compound & space group & theory & remark & formation energy per atom [eV per atom] \\
\hline
YRu2GaC & Cmcm & PET-OMat-S (machine-learned potential) & - & -0.4 \\
Sn$_2$GeSi & I-42d & rSCAN & doubtful: it includes the strain energy of another functional's geometry & 0.1 \\
PbZn$_4$Se$_5$ & I-4m2 & PET-OMat-S (machine-learned potential) & - & -0.6 \\
FeCo$_2$Ni$_9$ & P4/mmm & HSE06 & doubtful: it includes the strain energy of another functional's geometry & -0.1 \\